Calculated properties

L12 Ni3Mn in Pm-3m | DFT (LDA) | magnetic moment: 1.1 μB per atom; vs experimental value: saturation moment per atom = 1.1 μB (Cu3Au type, 0 K, ordered)